Li3Pm2DyTe6 (space group C2/m) was studied in r2SCAN+rVV10 shifted to the HSE06 gap, where its refractive index at long wavelengths equals 2.79, its electronic permittivity equals 7.79, its refractive index at 589 nm equals 3.23, its birefringence at long wavelengths equals 0.127, its birefringence at 589 nm equals 0.252 and its onset of direct absorption at 1 per μm equals 2.67 eV. Within DFT-r2SCAN, AlHf3C (space group Cmcm) is found to have a nearest neighbours (Hf–C) of 2.26 Å and a nearest neighbours (Hf–Al) of 2.88 Å. In2TiHf5 (space group I4/mmm) was studied in DFT-r2SCAN, where its mean Bader charge (Hf) equals 0.18 e, its mean Bader charge (Ti) equals 0.75 e and its mean Bader charge (In) equals -0.83 e. RhMgSc (space group Pnma) was studied in DFT-r2SCAN, where its resistivity times mean free path along worst axis equals 17.6 ×10⁻¹⁶ Ω m².